compound, space group, functional, remark, result
fresnoite-type O₈Rb₂V₃, -, r²SCAN+U, -, ω_max 1051 cm⁻¹; frequency of the uppermost LO branch as q → 0 1047 cm⁻¹; average phonon wavenumber 361 cm⁻¹; Debye characteristic temperature from the first moment of the phonon spectrum 693 K; widest gap in the phonon density of states 197 cm⁻¹; E_ZPE 67.2 meV atom⁻¹
Ba₂ErRuO₆ (barium erbium ruthenium oxide), #225, r²SCAN, -, ω_max 776 cm⁻¹; average phonon wavenumber 292 cm⁻¹; Debye characteristic temperature from the first moment of the phonon spectrum 560 K; widest gap in the phonon density of states 105 cm⁻¹; E_ZPE 54.3 meV atom⁻¹; mass-specific isochoric heat capacity at 298 K 0.321 J/g·K
ScTi₂VO₆ (scandium titanium vanadium oxide), #1, r²SCAN+U, -, ω_max 691 cm⁻¹; frequency of the uppermost LO branch as q → 0 691 cm⁻¹; average phonon wavenumber 370 cm⁻¹; Debye characteristic temperature from the first moment of the phonon spectrum 710 K; widest gap in the phonon density of states 13 cm⁻¹; E_ZPE 68.8 meV atom⁻¹
ordered Cs₀.₅Li₀.₅NH₂, #180, r²SCAN, -, ω_max 3497 cm⁻¹
TaAs, I41md, r²SCAN, "may be too low, without LO-TO splitting", ω_max 281 cm⁻¹
Sr3Mn2O6, R-3c, r²SCAN+U, -, ω_max 620 cm⁻¹; average phonon wavenumber 301 cm⁻¹; Debye characteristic temperature from the first moment of the phonon spectrum 577 K; widest gap in the phonon density of states 7 cm⁻¹; E_ZPE 56.0 meV atom⁻¹; mass-specific isochoric heat capacity at 298 K 0.481 J/g·K
S₂SiSr₂Te₂, #11, r²SCAN+rVV10, -, ω_max 521 cm⁻¹; frequency of the uppermost LO branch as q → 0 518 cm⁻¹; average phonon wavenumber 173 cm⁻¹; Debye characteristic temperature from the first moment of the phonon spectrum 331 K; widest gap in the phonon density of states 79 cm⁻¹; E_ZPE 32.1 meV atom⁻¹
LaAuO₂ (lanthanum gold oxide), #194, r²SCAN, -, ω_max 655 cm⁻¹; average phonon wavenumber 249 cm⁻¹; Debye characteristic temperature from the first moment of the phonon spectrum 478 K; widest gap in the phonon density of states 73 cm⁻¹; E_ZPE 46.4 meV atom⁻¹; mass-specific isochoric heat capacity at 298 K 0.231 J/g·K
Na₂CeS₃ (sodium cerium sulfide), #12, r²SCAN, -, ω_max 315 cm⁻¹; frequency of the uppermost LO branch as q → 0 315 cm⁻¹; average phonon wavenumber 170 cm⁻¹; Debye characteristic temperature from the first moment of the phonon spectrum 327 K; widest gap in the phonon density of states 0 cm⁻¹; E_ZPE 31.7 meV atom⁻¹
Cr3B7O13Br, F-43c, r²SCAN+U, -, ω_max 1276 cm⁻¹; average phonon wavenumber 612 cm⁻¹; Debye characteristic temperature from the first moment of the phonon spectrum 1174 K; widest gap in the phonon density of states 9 cm⁻¹; E_ZPE 113.8 meV atom⁻¹; mass-specific isochoric heat capacity at 298 K 0.624 J/g·K
η-CNi₃W₃, -, r²SCAN, -, ω_max 633 cm⁻¹; average phonon wavenumber 239 cm⁻¹; Debye characteristic temperature from the first moment of the phonon spectrum 459 K; widest gap in the phonon density of states 173 cm⁻¹; E_ZPE 44.5 meV atom⁻¹; mass-specific isochoric heat capacity at 298 K 0.206 J/g·K
Cs₃Er₂I₉ (cesium erbium iodide), #194, r²SCAN+rVV10, -, ω_max 170 cm⁻¹; frequency of the uppermost LO branch as q → 0 168 cm⁻¹; average phonon wavenumber 67 cm⁻¹; Debye characteristic temperature from the first moment of the phonon spectrum 129 K; widest gap in the phonon density of states 20 cm⁻¹; E_ZPE 12.5 meV atom⁻¹